Calculated properties

crystal; space group; method; remark; lowest optical-branch frequency at the BZ center (negative for an imaginary mode) [cm-1]
ordered Cs0.5Rb0.5CuO2; Amm2; PBEsol; -; 59.91
ordered Cd0.4Zn0.6Se0.4Te0.6; R3m; Stillinger-Weber (force field); -; 36.50
ordered Ta0.5Nb0.5C; P-6m2; SevenNet-l3i5 (machine-learned potential); -; 117.1
NaBiF4; R-3m; PBEsol+D3(BJ); -; 94.55
ZrSiC2; R3m; PBE; -; 135.2
ordered MgCl1.5Br0.5; P-6m2; PBEsol; -; 45.14
CdHgZnS3; P3m1; PBEsol; -; 25.81
CoNiGeSi; Pmm2; PET-OMat-S (machine-learned potential); doubtful: it relaxed to a cell whose proportions differ from the given one's by over 8%; 143.1